* amorphous InGaZnO4 with a low mass density of 5.53 g cm⁻³, O atom (bonded to 1 In and 3 Zn; 3.70 Å from the defect) at interstitial H (charge +1; as a hydroxyl; nearest metals Ga at 2.3 Å, Zn at 2.6 Å, Zn at 2.9 Å, Zn at 3.6 Å and Zn at 3.6 Å): HSE06 on r2SCAN geometries (remark: such values missed their lab check; a learned potential made the glass; includes a lasting rearrangement of the glass) ¹⁷O quadrupolar coupling constant C_Q 1.72 MHz